With r2SCAN+U and HSE06, we obtain for Zn2Co3O8 (space group P63mc) a largest shear thickness coupling k2 of 0.1 %, a largest clamped film e31f of 0.21 C/m² and a largest harvesting figure of 0.55 GPa.